At the r2SCAN level, CaSc2O4 (Fd-3m) (at 300 K) shows a median free path (heat carriers) of 62 nm, a median speed (heat carriers) of 4.1 km/s and a median lifetime (heat carriers) of 12 ps.